First-principles data

r²SCAN+rVV10+SOC predicts that P substituting for S (site 2 of 2) in Y8C3NS4 in R-3m (1 in 8) has a mean density of states in a window of roughly ±0.4 eV centred on EF of 0.099 states/eV per atom.
DFT (r2SCAN) gives Fe substituting for W in WP2 in Cmc21 (1 in 12) a mean density of states in a window of roughly ±0.4 eV centred on EF of 0.188 states/eV per atom, a spin polarisation in the vicinity of the Fermi level of 13.82 %, a total spin moment ms of the cell of 1.805 μB and a max. atomic spin moment ms of 2.052 μB.
rev-vdW-DF2 predicts that a neutral Mg-on-Rh antisite in Mg2RhSr in R3m, No. 160 (cell size N_atoms = 32) has a mean density of states in a window of roughly ±0.4 eV centred on EF of 0.578 states/eV per atom.
HISS gives a neutral missing Y atom (site 1 of 2) in LaTe4Y3 in Cmmm, No. 65 (cell size N_atoms = 48) a mean density of states in a window of roughly ±0.4 eV centred on EF of 0.491 states/eV per atom.
DFT (r2SCAN) gives a neutral missing Ni atom (site 4 of 5) in AlGaNi14 in P4/mmm, No. 123 (cell size N_atoms = 32) a mean density of states in a window of roughly ±0.4 eV centred on EF of 0.963 states/eV per atom, a spin polarisation in the vicinity of the Fermi level of -63.34 %, a total spin moment ms of the cell of 16.05 μB and a max. atomic spin moment ms of 0.911 μB.
hybrid DFT (HSE06) gives GeMn4Os in Cmmm, No. 65 a mean density of states in a window of roughly ±0.4 eV centred on EF of 0.513 states/eV per atom, a spin polarisation in the vicinity of the Fermi level of -23.46 % and a max. atomic spin moment ms of 3.849 μB.
AM05 gives RuSi2V5 in P-4m2, No. 115 a mean density of states in a window of roughly ±0.4 eV centred on EF of 0.606 states/eV per atom.
hybrid DFT (HSE06) predicts that Cr5S8 in C2/m, No. 12 (remark: not the ground state; doubtful: the cells may be in different spin or electronic states, so their differences needn't come from the stated change) has a mean density of states in a window of roughly ±0.4 eV centred on EF of 0.172 states/eV per atom and a spin polarisation in the vicinity of the Fermi level of 73.50 %.
DFT (r2SCAN) predicts that As2Bi4La3Te2Y5 in Cm, No. 8 has a mean density of states in a window of roughly ±0.4 eV centred on EF of 0.319 states/eV per atom and a mixing enthalpy with respect to P2/m La4Bi2AsTe and P2/m Y4Bi2AsTe of 22.97 meV per atom.
DFT-PBEsol gives a substitutional Li impurity at the Si site in dizirconium silicide in I4/mcm, No. 140 (sublattice concentration 1/8) a mean density of states in a window of roughly ±0.4 eV centred on EF of 0.744 states/eV per atom.
DFT-PBEsol predicts that a neutral missing Al atom (next to 8 Al and 4 Ta) in Al6CuTa in P4/mmm, No. 123 (cell size N_atoms = 32) has a mean density of states in a window of roughly ±0.4 eV centred on EF of 0.493 states/eV per atom.
r²SCAN+rVV10 gives a substitutional W impurity at the Ru site (next to 2 Al, 2 Rh, 4 Ru and 6 Ti) in Al2RhRu3Ti2 in Pmm2, No. 25 (sublattice concentration 1/12) a mean density of states in a window of roughly ±0.4 eV centred on EF of 0.483 states/eV per atom.
HSE12 predicts that Bi4SbY5 in Immm, No. 71 has a mean density of states in a window of roughly ±0.4 eV centred on EF of 0.092 states/eV per atom.
DFT (r2SCAN) gives a neutral missing Sr atom (9-fold site) in Cu2Ge3Sr3 in Cmcm, No. 63 (cell size N_atoms = 32) a mean density of states in a window of roughly ±0.4 eV centred on EF of 0.464 states/eV per atom.
hybrid DFT (HSE06) predicts that a substitutional F impurity at the O site (next to 2 Ta) in Ba3O9ScTa2 in P-3m1, No. 164 (sublattice concentration 1/18) has a mean density of states in a window of roughly ±0.4 eV centred on EF of 0.217 states/eV per atom.
DFT (r2SCAN) gives C15 PuRu2 (remark: doubtful) a mean density of states in a window of roughly ±0.4 eV centred on EF of 1.472 states/eV per atom, a spin polarisation in the vicinity of the Fermi level of 60.34 % and a max. atomic spin moment ms of 4.858 μB.
HSE03 predicts that a substitutional Cd impurity at the Al site in AlS3Y4 in Cmmm, No. 65 (sublattice concentration 1/4) has a mean density of states in a window of roughly ±0.4 eV centred on EF of 0.330 states/eV per atom.
DFT (LDA) gives a neutral In-on-Cu antisite in Cu2InO4 in I4_1/a, No. 88 (cell size N_atoms = 28) a mean density of states in a window of roughly ±0.4 eV centred on EF of 0.428 states/eV per atom, a total spin moment ms of the cell of 0.000 μB and a max. atomic spin moment ms of 0.000 μB.
r²SCAN+SOC predicts that a substitutional Mg impurity at the Ag site in Ag2Ca5Cd in Fmmm, No. 69 (sublattice concentration 1/8) has a mean density of states in a window of roughly ±0.4 eV centred on EF of 0.689 states/eV per atom.
DFT-PBEsol gives Ag4LaMg5 in P4/mmm, No. 123 a mean density of states in a window of roughly ±0.4 eV centred on EF of 0.445 states/eV per atom.
DFT (r2SCAN) predicts that CdSe8W2Zn in P2, No. 3 has a mean density of states in a window of roughly ±0.4 eV centred on EF of 0.354 states/eV per atom and a mixing enthalpy with respect to Pnc2 ZnWSe4 and Pnc2 CdWSe4 of 3.232 meV per atom.
DFT-PBEsol predicts that a neutral Pd vacancy in Mg5PdZn2 in Fmmm (32-atom cell) has a mean density of states in a window of roughly ±0.4 eV centred on EF of 0.322 states/eV per atom.
hybrid DFT (HSE06) gives a neutral N interstitial defect in AuLa2Mg4Pd in Amm2, No. 38 (cell size N_atoms = 32) a mean density of states in a window of roughly ±0.4 eV centred on EF of 0.471 states/eV per atom.
DFT-PBEsol predicts that Zr3Ti2Ir3 in P63/mcm has a mean density of states in a window of roughly ±0.4 eV centred on EF of 0.968 states/eV per atom.